DFT results

crystal	case	functional	result
Ni(CH3N(CH3)CH2CHN(CH3)CH3) adsorbed on Ni(111)	-	rev-vdW-DF2	shortest Ni-Ni bond length at the adsorbate/surface interface 2.33 Å; largest C-N bond length inside the adsorbate 1.49 Å; intra-adsorbate Ni–C bond length 2.00 Å; C–C bond distance in the adsorbate 1.52 Å; intra-adsorbate Ni–N bond length 2.01 Å
atomic Ni adsorbed on Al/Ni-terminated NiAl(110) precovered with 2.4 Ni(Cp) per nm²	periodic surface cell of 1.64 square nanometres	rev-vdW-DF2	shortest Ni-Ni bond length at the adsorbate/surface interface 2.29 Å; nearest surface Al distance from adsorbate Ni 2.48 Å